Simulation summary

Within r²SCAN, TlSbTe2 [R-3m] is found to have a r2SCAN gap without the coupling of 0.23 eV.

AgGeSbO5 [C2/c] was studied in r²SCAN, where its r2SCAN gap without the coupling equals 0.89 eV.

CaZn2WN4 [Pmn21] was studied in r²SCAN, where its r2SCAN gap without the coupling equals 2.70 eV.

LiZrPdGa [F-43m] was studied in r²SCAN, where its r2SCAN gap without the coupling equals 0.95 eV.

Within r²SCAN, Rb4US5 [I4] is found to have a r2SCAN gap without the coupling of 1.15 eV.

Pb3(PO4)2 [C2/c] was studied in r²SCAN, where its r2SCAN gap without the coupling equals 3.86 eV.

Fr2HBr [R-3m] was studied in r²SCAN, where its r2SCAN gap without the coupling equals 3.08 eV.

Within r²SCAN, CsNa2TlF6 [R3] is found to have a r2SCAN gap without the coupling of 4.03 eV.

Within r²SCAN, NaBeScTe3 [Cmcm] is found to have a r2SCAN gap without the coupling of 1.10 eV.

Within r²SCAN, AuPSe [Pca21] is found to have a r2SCAN gap without the coupling of 0.39 eV.